Calculated properties

Hf5CN4 [R-3m] by r²SCAN => volume 11.8 A^3/atom
NiNb29N50 [Amm2] by r²SCAN => ΔH_f -0.98 eV/atom
Ni2Zn3 [I4/mmm], neutral Ni-site vacancy, Ni-rich by r²SCAN => ΔE_f 0.88 eV
MnFe3NiAl3 [R-3m], neutral Fe-site vacancy, Fe-rich by r²SCAN => ΔE_f 0.67 eV
ordered Sn0.025Ge0.625Si0.35 [P-4] by r²SCAN => ΔH_f 0.02 eV/atom
SbAsTe3 [C2/m] by r2SCAN+rVV10 => volume 31.4 A^3/atom
VW [Imma] by r²SCAN => ΔH_f -0.08 eV/atom
Al2Mo3N6 [P6_322] by r²SCAN => compression modulus 284 GPa
Sn5O6 [C2/c] by r²SCAN => compression modulus 30 GPa
SnGe2S3 [Pmn2_1] by r2SCAN+rVV10 => volume 22.2 A^3/atom
La2MgGeO6 [R-3] by HSE06 => magnetic moment 0.00 μ_B/atom
Ca2Mg(CN2)3 [R-3c] by r2SCAN+rVV10 => compression modulus 87 GPa